Q: What does PBE electron-phonon scattering with PBE bands corrected to HSE06, in an energy-diffusion equation give for a 20-micron zincblende BP film with a doping level of 3 x 10^15 cm^-3?
A: The drift velocity of electrons at breakdown is 1.33 10⁷ cm/s.

Task: estimate the PBE electron-phonon scattering with PBE bands corrected to HSE06, in an energy-diffusion equation result for a 10-µm-thick wurtzite Al3GaN4 drift layer doped at 2×10¹⁵ cm⁻³.
Answer: drift velocity of electrons at breakdown 0.837 10⁷ cm/s

Q: What does PBE phonon scattering with HSE06-matched bands in an energy-diffusion equation give for a 1.55-µm-thick AlGaAs2 layer doped at 1 × 10¹⁵ cm⁻³?
A: The drift velocity of electrons at breakdown is 0.541 10⁷ cm/s.

Q: What does PBE phonon scattering with HSE06-matched bands in an energy-diffusion equation give for a 0.64-µm-thick Ga4As3P layer doped at 1 × 10¹⁵ cm⁻³?
A: The drift velocity of electrons at breakdown is 0.559 10⁷ cm/s.

Task: estimate the PBE phonon scattering with HSE06-matched bands in an energy-diffusion equation result for a 1.5-µm-thick Ga4AsP3 layer doped at 1 × 10¹⁵ cm⁻³.
Answer: drift velocity of electrons at breakdown 0.662 10⁷ cm/s

Q: What does PBE electron-phonon scattering with PBE bands corrected to HSE06, in an energy-diffusion equation give for 10 µm of 4H-GaN, doped to 2e15 cm⁻³?
A: The drift velocity of electrons at breakdown is 0.972 10⁷ cm/s.

Q: What does PBE phonon scattering with HSE06-matched bands in an energy-diffusion equation give for 1 µm of In2AsP, doped to 2e15 cm⁻³?
A: The drift velocity of electrons at breakdown is 0.456 10⁷ cm/s.

Q: What does PBE phonon scattering with HSE06-matched bands in an energy-diffusion equation give for a 1.38-µm-thick (GeSi)(Si) layer doped at 2 × 10¹⁵ cm⁻³?
A: The drift velocity of electrons at breakdown is 0.836 10⁷ cm/s.

Task: estimate the PBE phonon scattering with HSE06-matched bands in an energy-diffusion equation result for a 3 × 10¹⁶ cm⁻³ doped, 0.7 µm thick Al3InP4 layer.
Answer: drift velocity of electrons at breakdown 0.660 10⁷ cm/s